S diffusion along the Σ5 (001) twist grain boundary in fcc Cu was studied in RPBE (remark: the same calculation in r2SCAN missed its lab check), where its migration barrier of the pair of substitutional S and a vacancy on Cu sites (along [-130]) equals 0.45 eV.
Within ωB97M-V/C-PCM//B3LYP-D4, aqueous H<sub>2</sub>O<sub>2</sub>/F⁻ oxidation of the Ge-Si bond in a GeH<sub>2</sub>(OH)-SiH<sub>3</sub> cluster representing SiGe (cluster + 3 explicit waters, 1 mol dm⁻³ etchant as a preassociated complex, competing non-lowest path, multistep oxidation) (remark: this method missed its lab check; rough, as a constrained structure stands in for a saddle; ωB97M-V's barriers for Ge and SiGe are far above those from measured etch rates) is found to have a Gibbs energy barrier at 25 °C (largest rise from the reactants or any minimum reached first) of 79.7 kJ/mol.